[r2SCAN meta-GGA] germanium (space group No. 227), ordered alloy with Ga on 1 of 16 Ge sites, neutral Ge15Ga supercell, space group R3m, uniaxial tension along [111], all other stress components relaxed: spacing of the Ge-Ge neighbours stretched most by the load at 0% strain in tension = 2.474 Å, spacing of the Ge-Ge neighbours stretched most by the load at 1% strain in tension = 2.486 Å, spacing of the Ge-Ge neighbours stretched most by the load at 2.5% strain in tension = 2.508 Å, spacing of the Ge-Ge neighbours stretched most by the load at 5% strain in tension = 2.549 Å, spacing of the Ge-Ge neighbours stretched most by the load at 7.5% strain in tension = 2.595 Å, spacing of the Ge-Ge neighbours stretched most by the load at 10% strain in tension = 2.650 Å